First-principles data

Formula & Space group & Case & Method & Result & measured \\
\hline
Zr₆CdIn & #210 & 2 + 2 superlattice & PET-OMAD-S (machine-learned potential) & VRH shear modulus G 37.83 GPa; Hill-averaged Young's modulus 100.4 GPa; Poisson's ratio (Hill) 0.327; aggregate compressional wave velocity V_P 4.431 km s⁻¹; isotropic aggregate V_S 2.247 km s⁻¹; Debye temperature from elastic constants 269.8 K & - \\
SrCaAu₂Bi₂ & #156 & 1 + 1 superlattice & SevenNet-0 (machine-learned potential) & VRH shear modulus G 12.38 GPa; Hill-averaged Young's modulus 33.62 GPa; maximum phonon frequency at Γ (simulation cell) 121.5 cm^-1; Poisson's ratio (Hill) 0.358; aggregate compressional wave velocity V_P 2.472 km s⁻¹; isotropic aggregate V_S 1.164 km s⁻¹ & - \\
YScTa₂Ir₄Sb₄ & #4 & 2 + 2 superlattice & PET-MAD-S 1.6 (machine-learned potential) & VRH shear modulus G 59.48 GPa; Hill-averaged Young's modulus 155.2 GPa; Poisson's ratio (Hill) 0.305; aggregate compressional wave velocity V_P 4.287 km s⁻¹; isotropic aggregate V_S 2.271 km s⁻¹; Debye temperature from elastic constants 273.8 K & - \\
AgCdInS₃ & #8 & - & PET-OMat-S (machine-learned potential) & VRH shear modulus G 15.86 GPa; Hill-averaged Young's modulus 43.13 GPa; Poisson's ratio (Hill) 0.360; aggregate compressional wave velocity V_P 3.942 km s⁻¹; isotropic aggregate V_S 1.844 km s⁻¹; Debye temperature from elastic constants 209.7 K & - \\
Zr₂Ta₂FeCo & #90 & 1 + 1 superlattice & EAM (force field) & VRH shear modulus G 53.19 GPa; Hill-averaged Young's modulus 143.1 GPa; Poisson's ratio (Hill) 0.345; aggregate compressional wave velocity V_P 4.556 km s⁻¹; isotropic aggregate V_S 2.216 km s⁻¹; Debye temperature from elastic constants 289.2 K & - \\
Fr₂ZnCdAs₂ & #187 & 2 + 2 superlattice & r2SCAN & VRH shear modulus G 16.94 GPa; Hill-averaged Young's modulus 42.62 GPa; second-order elastic constant C11 69.88 GPa; second-order elastic constant C12 29.62 GPa; second-order elastic constant C13 8.40 GPa; second-order elastic constant C33 45.38 GPa & - \\
hcp Al & - & - & EAM (force field) & VRH shear modulus G 24.48 GPa; Hill-averaged Young's modulus 66.75 GPa; second-order elastic constant C11 129.2 GPa; second-order elastic constant C12 70.38 GPa; second-order elastic constant C13 53.00 GPa; second-order elastic constant C33 123.6 GPa & Al (Fm-3m): shear modulus = 25 GPa, Young's modulus = 69 GPa (293 K) \\
ZrSnS₂TeSe & #9 & 1 + 1 superlattice & SevenNet-l3i5 (machine-learned potential) & VRH shear modulus G 13.10 GPa; Hill-averaged Young's modulus 34.13 GPa; maximum phonon frequency at Γ (simulation cell) 296.4 cm^-1; Poisson's ratio (Hill) 0.303; aggregate compressional wave velocity V_P 3.093 km s⁻¹; isotropic aggregate V_S 1.645 km s⁻¹ & - \\
TaNbCo & #127 & 1 + 1 superlattice & PET-OMat-S (machine-learned potential) & VRH shear modulus G 63.15 GPa; Hill-averaged Young's modulus 171.8 GPa; Poisson's ratio (Hill) 0.360; aggregate compressional wave velocity V_P 4.949 km s⁻¹; isotropic aggregate V_S 2.315 km s⁻¹; Debye temperature from elastic constants 310.3 K & - \\
InGa2P2Sb & Imm2 & - & PET-MAD-S 1.6 (machine-learned potential) & VRH shear modulus G 34.21 GPa; Hill-averaged Young's modulus 86.71 GPa; maximum phonon frequency at Γ (simulation cell) 356.3 cm^-1; Poisson's ratio (Hill) 0.267; empirically estimated Vickers hardness 5.165 GPa; aggregate compressional wave velocity V_P 4.661 km s⁻¹ & - \\
Ti₂Pd₂SiGe & #26 & 4 + 4 superlattice & PBEsol & VRH shear modulus G 85.76 GPa; Hill-averaged Young's modulus 221.2 GPa; Poisson's ratio (Hill) 0.290; aggregate compressional wave velocity V_P 6.152 km s⁻¹; isotropic aggregate V_S 3.348 km s⁻¹; Debye temperature from elastic constants 452.8 K & - \\
TiCo2CuGa2 & Amm2 & - & PET-OMat-S (machine-learned potential) & VRH shear modulus G 35.38 GPa; Hill-averaged Young's modulus 97.68 GPa; maximum phonon frequency at Γ (simulation cell) 261.5 cm^-1; Poisson's ratio (Hill) 0.380; aggregate compressional wave velocity V_P 4.819 km s⁻¹; isotropic aggregate V_S 2.117 km s⁻¹ & - \\
WIr₂Pt₂ & #85 & 2 + 2 superlattice & PET-OMat-S (machine-learned potential) & VRH shear modulus G 136.8 GPa; Hill-averaged Young's modulus 354.1 GPa; Poisson's ratio (Hill) 0.294; aggregate compressional wave velocity V_P 4.729 km s⁻¹; isotropic aggregate V_S 2.555 km s⁻¹; Debye temperature from elastic constants 342.8 K & - \\
Co₄Fe₂AlGa & #123 & 1 + 1 superlattice & PBEsol & VRH shear modulus G 103.9 GPa; Hill-averaged Young's modulus 268.1 GPa; Poisson's ratio (Hill) 0.290; aggregate compressional wave velocity V_P 6.524 km s⁻¹; isotropic aggregate V_S 3.547 km s⁻¹; Debye temperature from elastic constants 527.1 K & - \\
PdPtNi₆ & #187 & 1 + 1 superlattice & EAM (force field) & VRH shear modulus G 58.86 GPa; Hill-averaged Young's modulus 159.4 GPa; maximum phonon frequency at Γ (simulation cell) 287.3 cm^-1; Poisson's ratio (Hill) 0.354; aggregate compressional wave velocity V_P 4.741 km s⁻¹; isotropic aggregate V_S 2.253 km s⁻¹ & - \\
Sr2MgGa7 & P-4m2 & - & PET-OMat-S (machine-learned potential) & VRH shear modulus G 27.53 GPa; Hill-averaged Young's modulus 68.39 GPa; second-order elastic constant C11 73.85 GPa; second-order elastic constant C12 32.03 GPa; second-order elastic constant C13 24.03 GPa; second-order elastic constant C33 90.25 GPa & - \\
MgTaPtAu & P4mm & 3 + 3 superlattice & MACE-MPA-0 (machine-learned potential) & VRH shear modulus G 57.11 GPa; Hill-averaged Young's modulus 150.4 GPa; Poisson's ratio (Hill) 0.317; aggregate compressional wave velocity V_P 3.801 km s⁻¹; isotropic aggregate V_S 1.969 km s⁻¹; Debye temperature from elastic constants 256.0 K & - \\
Hf2Sc4CuAu & Pmmm & 1 + 1 superlattice & PET-OMat-S (machine-learned potential) & VRH shear modulus G 36.76 GPa; Hill-averaged Young's modulus 95.74 GPa; Poisson's ratio (Hill) 0.302; aggregate compressional wave velocity V_P 4.040 km s⁻¹; isotropic aggregate V_S 2.151 km s⁻¹; Debye temperature from elastic constants 260.0 K & - \\
Nb4Co4InGa & Pmc21 & 2 + 2 superlattice & MACE-MPA-0 (machine-learned potential) & VRH shear modulus G 62.34 GPa; Hill-averaged Young's modulus 168.5 GPa; Poisson's ratio (Hill) 0.351; aggregate compressional wave velocity V_P 5.561 km s⁻¹; isotropic aggregate V_S 2.664 km s⁻¹; Debye temperature from elastic constants 361.9 K & - \\
BaSr₂TeSe₂ & #9 & - & MACE-MPA-0+D3(BJ) (machine-learned potential) & VRH shear modulus G 24.41 GPa; Hill-averaged Young's modulus 60.54 GPa; maximum phonon frequency at Γ (simulation cell) 150.1 cm^-1; Poisson's ratio (Hill) 0.240; aggregate compressional wave velocity V_P 3.841 km s⁻¹; isotropic aggregate V_S 2.246 km s⁻¹ & - \\
MgZrNi₄ & #216 & - & EAM (force field) & VRH shear modulus G 57.67 GPa; Hill-averaged Young's modulus 152.6 GPa; second-order elastic constant C11 201.8 GPa; second-order elastic constant C12 115.2 GPa; second-order elastic constant C44 69.82 GPa; maximum phonon frequency at Γ (simulation cell) 351.9 cm^-1 & - \\
cubic Laves phase LaAl₂ & - & - & SevenNet-0 (machine-learned potential) & VRH shear modulus G 14.78 GPa; Hill-averaged Young's modulus 41.25 GPa; second-order elastic constant C11 92.43 GPa; second-order elastic constant C12 52.18 GPa; second-order elastic constant C44 12.00 GPa; Poisson's ratio (Hill) 0.395 & C11 = 144 GPa \\
Nb₂NiPtGe₂ & #14 & 2 + 2 superlattice & PET-OMat-S (machine-learned potential) & VRH shear modulus G 77.63 GPa; Hill-averaged Young's modulus 205.3 GPa; Poisson's ratio (Hill) 0.322; aggregate compressional wave velocity V_P 5.305 km s⁻¹; isotropic aggregate V_S 2.718 km s⁻¹; Debye temperature from elastic constants 364.3 K & - \\
HfTiIr₂ & #47 & 3 + 3 superlattice & SevenNet-l3i5 (machine-learned potential) & VRH shear modulus G 45.22 GPa; Hill-averaged Young's modulus 126.6 GPa; Poisson's ratio (Hill) 0.400; aggregate compressional wave velocity V_P 4.197 km s⁻¹; isotropic aggregate V_S 1.714 km s⁻¹; Debye temperature from elastic constants 227.0 K & - \\
IrCo₄Ni & #5 & - & PET-OMat-S (machine-learned potential) & VRH shear modulus G 97.71 GPa; Hill-averaged Young's modulus 243.5 GPa; Poisson's ratio (Hill) 0.246; aggregate compressional wave velocity V_P 4.992 km s⁻¹; isotropic aggregate V_S 2.897 km s⁻¹; Debye temperature from elastic constants 423.2 K & - \\
TaNbPd₆ & #25 & 1 + 1 superlattice & MACE-MPA-0 (machine-learned potential) & VRH shear modulus G 75.22 GPa; Hill-averaged Young's modulus 199.5 GPa; maximum phonon frequency at Γ (simulation cell) 194.2 cm^-1; Poisson's ratio (Hill) 0.326; aggregate compressional wave velocity V_P 4.904 km s⁻¹; isotropic aggregate V_S 2.492 km s⁻¹ & - \\
LaScAl₄ & #51 & 2 + 2 superlattice & SevenNet-0 (machine-learned potential) & VRH shear modulus G 24.52 GPa; Hill-averaged Young's modulus 66.47 GPa; Poisson's ratio (Hill) 0.356; aggregate compressional wave velocity V_P 5.263 km s⁻¹; isotropic aggregate V_S 2.491 km s⁻¹; Debye temperature from elastic constants 305.2 K & - \\
Lu₂MnNi₂ & #71 & - & PET-OMat-S (machine-learned potential) & VRH shear modulus G 35.45 GPa; Hill-averaged Young's modulus 92.94 GPa; maximum phonon frequency at Γ (simulation cell) 247.1 cm^-1; Poisson's ratio (Hill) 0.311; aggregate compressional wave velocity V_P 3.591 km s⁻¹; isotropic aggregate V_S 1.881 km s⁻¹ & - \\
Hf₂CdC & #63 & - & PET-OMat-S (machine-learned potential) & VRH shear modulus G 77.66 GPa; Hill-averaged Young's modulus 191.4 GPa; maximum phonon frequency at Γ (simulation cell) 607.0 cm^-1; Poisson's ratio (Hill) 0.232; aggregate compressional wave velocity V_P 4.371 km s⁻¹; isotropic aggregate V_S 2.581 km s⁻¹ & - \\
SrMg₂CuIn & #107 & - & MACE-MPA-0 (machine-learned potential) & VRH shear modulus G 13.67 GPa; Hill-averaged Young's modulus 36.20 GPa; second-order elastic constant C11 40.86 GPa; second-order elastic constant C12 28.44 GPa; second-order elastic constant C13 31.87 GPa; second-order elastic constant C33 44.34 GPa & - \\
AgInSeS & #156 & 3 + 3 superlattice & PBEsol & VRH shear modulus G 17.63 GPa; Hill-averaged Young's modulus 49.19 GPa; Poisson's ratio (Hill) 0.395; aggregate compressional wave velocity V_P 3.866 km s⁻¹; isotropic aggregate V_S 1.611 km s⁻¹; Debye temperature from elastic constants 198.6 K & - \\
Ni₆SiGe & #225 & 1 + 1 superlattice & MACE-MPA-0 (machine-learned potential) & VRH shear modulus G 89.14 GPa; Hill-averaged Young's modulus 232.6 GPa; Poisson's ratio (Hill) 0.304; aggregate compressional wave velocity V_P 6.122 km s⁻¹; isotropic aggregate V_S 3.245 km s⁻¹; Debye temperature from elastic constants 484.0 K & - \\